We ran HISS on oxygen vacancy containing two hydrogen atoms, low-density amorphous InGaZnO4, 5.53 g/cc (mean over sites, Fermi level at the conduction band minimum, against ½O2 and ½H2) (remark: a learned potential made the glass; not checked against measurements) and found that its charged-state formation energy (q = +2) is 3.61 eV and its charged-state formation energy (q = 0) is 3.68 eV. We ran rev-vdW-DF2 on CH3C(O)NCH adsorbed on the Ru (10-15) facet (remark: this method missed its lab check) and found that its formation energy relative to CH4(g), NH3(g), H2O(g) and H2(g) is 2.35 eV. We ran RPBE//rev-vdW-DF2 on Rh(CH2CHCH2)2(CH2CHCH) adsorbed on Rh(111) (remark: the same calculation in rev-vdW-DF2 missed its lab check) and found that its ΔEf (vs. Rh(s), CH4(g), H2(g)) is 10.92 eV. When Mo((CH3)3CN)2 adsorbed on Mo(111) is calculated with rev-vdW-DF2 (remark: this method missed its lab check), the formation energy w.r.t. Mo(s) + CH4(g) + NH3(g) + H2(g) is 2.05 eV. When CCHCH2CCCH2CHC adsorbed on Ir(211) is calculated with rev-vdW-DF2 (remark: this method missed its lab check), the E_f (vs. CH4(g), H2(g)) is 7.06 eV. We ran optB88-vdW//rev-vdW-DF2 on atomic N adsorbed on Ni/Si-terminated NiSi(010) (axes b < a < c) (remark: the same calculation in rev-vdW-DF2 missed its lab check) and found that its E_f (vs. NH3(g), H2(g)) is -0.29 eV.